DFT results

Task: estimate the HSE06 (partly with r²SCAN force constants) + T-matrix and Boltzmann transport result for Ca_Al in alpha-Al2O3 (charge state -1, free-carrier scattering neglected, defect concentration 1 × 10²⁰ cm⁻³) (remark: the same calculation in r2SCAN missed its lab check on dopants that give free carriers; the defect's scattering is probably a little low).
Answer: mean phonon-defect scattering rate (2 THz) 0.55 ns⁻¹, mean phonon-defect scattering rate (3 THz) 3.4 ns⁻¹, mean phonon-defect scattering rate (4 THz) 18 ns⁻¹, mean phonon-defect scattering rate (6 THz) 150 ns⁻¹, mean phonon-defect scattering rate (8 THz) 120 ns⁻¹ and mean phonon-defect scattering rate (12 THz) 160 ns⁻¹